First-principles data

| crystal | space group | case | method | remark | result |
|---|---|---|---|---|---|
| OH-terminated α-Al2O3(1-102) with terminal and bridging OH densities of 4.1 and 4.1 nm⁻², respectively | - | Al atom (in C2H6Al; bonded to 2 C, and to 2 O of the surface) of reacted AlMe3 (split into C2H6Al (on Al and O) and CH3 (on Al)), θ = 0.82 nm⁻² | PBEsol ΔSCF on r²SCAN+rVV10 geometries | its lab check passed, but had no case like this; its calibration, in a metal, may not carry over; other products may be lower | Al 2p3/2 BE (vs. E_vac of the adsorbate-free surface, one-point calibration to experiment) 78.89 eV |
| (101) surface of α-cristobalite SiO2 with 4.9 Q³ silanols/nm² | - | band of the C-C stretch of CH bonded to two C and Ru (the lower in wavenumber of 2 such; one mode per cell) at the reacting site after the step O-H* + RuCp2 → O-Ru(C5H5)* + CpH, cell area 1.6 nm² | r²SCAN+rVV10 | such values missed their lab check in r2SCAN+rVV10; the product may have lower forms | ω_harm 1119 cm⁻¹; harmonic wavenumber with deuterium substituted for hydrogen 1061 cm⁻¹ |
| a-In-Ga-O (cation ratio In:Ga = 1:2) | - | In atom (neighbours O at 2.10, 2.10, 2.14 and 2.16 Å; H at 1.86 Å; nearest metal In at 3.10 Å; 1.86 Å from the defect) at interstitial H (charge -1; as H on metal; nearest metals In at 1.9 Å, In at 2.0 Å, Ga at 3.2 Å, Ga at 3.2 Å and In at 3.5 Å) | LAK ΔSCF on r²SCAN geometries | not checked against measurements; a learned potential made the glass; usually not the lowest form at this charge; includes a lasting rearrangement of the glass; without the cell's charged background, about 0.2 eV higher per unit of positive charge | In 3d core-level binding energy shift relative to the In average in the defect-free film 0.24 eV |
| Ge-doped ZnO (P63mc, 6.25% of Zn sites substituted, 2.6×10²¹ cm⁻³) | - | supercell with periodic neutral dopants, lattice constants from r2SCAN for the undoped host, m site, no spin-orbit | LAK on r²SCAN geometries | not checked against measurements | valence-band shift ΔEv relative to the undoped crystal, aligned at the host cores -0.075 eV; Bloch spectral weight of the VB edge 66 %; Ge contribution to the valence band maximum 0.6 % |
| Bi at the Σ19 (116)[1-10] symmetric tilt grain boundary in bcc Mo | - | one solute atom per 0.61 nm² | PBEsol | only its sign in r2SCAN was checked against measurements | effect of solute on work of separation, per solute atom, Rice-Wang (positive = cohesion-enhancing, negative = embrittling), ground-state solute site on either fracture surface -2.52 eV |
| amorphous InGaZnO_x (In/Ga/Zn molar ratio 4/1/1) | - | O atom (bonded to 2 In, 1 Ga and 1 Zn at 1.96 to 2.21 Å), pristine structure from quench run 6 | HSE06 on r²SCAN geometries | such values missed their lab check; a learned potential made the glass | NQCC C_Q for ¹⁷O -1.13 MHz |
| zinc blende SiGe | F-43m | manganese incorporated on the silicon sublattice (Mn_Si), an ordered alloy, charge +1, spin 1, about Td symmetry, nucleus: Si with 4 Ge at 2.40 Å, 5.55 Å from the atom with the most spin, mean of 6 alike | DD-PBE0 on HSE06 geometries | may be spin-contaminated | net unpaired spin inside the atomic Voronoi polyhedron -0.001 electrons |
| bixbyite In2O3 | Ia-3 | nitrogen–vacancy complex (N_O–V_In), charge +1, spin 1/2, on the In site with 6 O at a mean 2.19 Å, about C1 symmetry, nucleus: In with 6 O at 2.12 to 2.30 Å, 3.04 Å from the atom with the most spin | r²SCAN on HSE06 geometries | this charge is never the stable one; the isotropic part lacks core polarization | ¹¹⁵In isotropic hyperfine constant 156 MHz; axial component of the ¹¹⁵In hyperfine tensor, (A∥ − a_iso)/2 5.88 MHz |
| Y_Hf in a stack of (010)-oriented m-HfO2 between (001)-oriented TiN electrodes with an O excess of 7.5 nm⁻² | - | interface #1, 3.1 Å from the electrode's outermost atomic layer, in the monoclinic phase of HfO2, CN = 7 (O), 9.4×10¹³/cm² | HSE06 | one site in one model; includes a wider rearrangement of the stack; a hybrid's energy for a metal is a doubtful reference; not checked against measurements | formation energy at the electrode Fermi energy with respect to hexagonal close-packed Y and Hf 0.57 eV |
| a-In-Zn-O (cation ratio In:Zn = 1:5) | - | Zn atom (with a share of the trapped electrons; neighbours O at 1.91 and 2.03 Å; nearest metal Zn at 2.34 Å; 2.6 Å from the defect) at interstitial H (charge -1; as a hydroxyl; nearest metals Zn at 2.3 Å, Zn at 2.3 Å, Zn at 2.6 Å, In at 2.6 Å and In at 2.6 Å) | r²SCAN ΔSCF | not checked against measurements; a learned potential made the glass; metals trap two of the electrons, and in HSE06 such forms are almost never as stable as charge +1; without the cell's charged background, about 0.2 eV higher per unit of positive charge | Zn 2p core-level binding energy shift relative to the Zn average in the defect-free film 0.66 eV |
| H at an interstitial site in amorphous In-Si-Zn oxide (In:Si:Zn = 3:1:2 at. ratio) | - | structure 3, 145 atoms per cell | HSE06 + transition-state theory with r²SCAN prefactors | a learned potential made the glass; the activation energy is too high, to judge by measurements on In-Ga-Zn oxides | log10 of the defect diffusion coefficient in cm²/s at 100 °C, with the Fermi level at the CBM and trapping at charge -1 -17.1; log10 of the defect diffusion coefficient in cm²/s at 200 °C, with the Fermi level at the CBM and trapping at charge -1 -13.9; log10 of the defect diffusion coefficient in cm²/s at 300 °C, with the Fermi level at the CBM and trapping at charge -1 -11.8; log10 of the defect diffusion coefficient in cm²/s at 400 °C, with the Fermi level at the CBM and trapping at charge -1 -10.3 |
| the aqueous cleavage of the Si-O bond of Si(OH)3-OAl(OH)3⁻ (a cluster model of a silicate of Al) by H3PO4 | - | 3 further explicit waters, etchant at 1 mol/L, an alternative to the lowest path found, associative path | PBE0-D3(BJ)/SMD//B3LYP-D4 | this method missed its lab check; the metal has fewer neighbors than in many solids, so may react far more easily than its film; the metal may hold too few waters; forms with a further bridge, which can be much lower, were left out | activation free energy at 25 °C (largest rise from the reactants or any earlier minimum) 80.1 kJ mol⁻¹ |